r²SCAN ΔSCF on r²SCAN+rVV10 geometries predicts that a surface Ta atom (bonded to 10 Ta, and to 2 C and Mg of the adsorbate; 0.3 Å above the adsorbate-free surface's top heavy atom; one of 3 alike) beside reacted MgCp2 (split into C10H8Mg (on Ta) and 2 × H (on Ta)) on bare Ta(110) surface (surface coverage 0.81 nm⁻²) (remark: its lab check passed, but had no case like this; other products may be lower) has a core-level Ta 4f7/2 binding energy (from the Fermi level, calibrated to one measured line) of 22.21 eV, a core-level Ta 4f7/2 binding-energy shift (relative to the substrate's own line) of 0.65 eV, an initial-state part of the Ta 4f7/2 shift (relative to the substrate's own line) of 0.69 eV and a final-state (screening) part of the Ta 4f7/2 shift (relative to the substrate's own line) of -0.04 eV.
PBEsol ΔSCF on r²SCAN+rVV10 geometries gives a surface Ta atom (bonded to 5 N, and to S of the adsorbate; 0.6 Å below the adsorbate-free surface's top heavy atom) beside intact adsorbed MeSH on TaN(100) (cubic, clean, distorted) (surface coverage 0.65 nm⁻²) (remark: its lab check passed, but had no case like this; the thin slab distorts; the surface is metastable, as it has a lower form; the slab is probably too thin, so it may be 0.4 eV off; its calibration, in a metal, may not carry over) a core-level Ta 4f7/2 binding energy (from the Fermi level, calibrated to one measured line) of 23.72 eV.